Calculated properties

We ran ωB97M-V//ωB97X-D3(BJ) on gaseous Ru(chd)(CO) (name: carbonyl(1,3-cyclohexadiene)ruthenium) and found that its weight of Ru-centered 4d orbitals in the relaxed anion's excess-electron orbital is 48 %, its weight of C-centered 2p orbitals in the relaxed anion's excess-electron orbital is 38 %, its weight of O-centered 2p orbitals in the relaxed anion's excess-electron orbital is 5 %, its proportion of the added electron's orbital lying outside the occupied shells of the free atoms at the optimized anion geometry is 7 % and its rms radius of the added electron's orbital at the anion equilibrium geometry is 2.0 Å.